{"compound": "interstitial oxygen in amorphous indium gallium zinc oxide (In:Ga:Zn = 3:1:2)", "system": "mean over sites", "method": "r2SCAN + transition-state theory", "remark": "a learned potential made the glass; not checked against measurements; it may sooner change its charge at some sites; a lower hop is often missed; leaves out hops that are too fast for the theory, which lowers the mean", "log₁₀(k/s⁻¹) for the lowest-barrier hop of the excess oxide ion, q = -2, 100 °C": 3.7, "log₁₀(k/s⁻¹) for the lowest-barrier hop of the excess oxide ion, q = -2, 250 °C": 6.3, "log₁₀(k/s⁻¹) for the lowest-barrier hop of the excess oxide ion, q = -2, 400 °C": 7.7}
{"compound": "hydrogen interstitial defect in a-In-W-O, In/W = 14/1", "system": "mean over sites", "method": "HSE06 + transition-state theory with r2SCAN prefactors", "remark": "a learned potential made the glass; not checked against measurements", "log10 k_hop(100 °C) in s⁻¹, minimum-Ea H⁺ transfer to a neighbouring O, defect charge +1": 5.8, "log10 k_hop(250 °C) in s⁻¹, minimum-Ea H⁺ transfer to a neighbouring O, defect charge +1": 7.8, "log10 k_hop(400 °C) in s⁻¹, minimum-Ea H⁺ transfer to a neighbouring O, defect charge +1": 9.0}